DFT results

- aqueous equilibrium [Ce(H2O)9]⁴⁺ + NO3⁻ ⇌ [Ce(NO3)(H2O)8]³⁺ + H2O, ligand, in any protonation state: nitrate: PBE0-D3(BJ)/SMD//B3LYP-D4 with 12 explicit outer waters (remark: the same calculation in ωB97M-V/SMD missed its lab check; the method's mean absolute error on like measurements is 3.3 log units) common logarithm of the equilibrium binding constant at 25 °C 1.0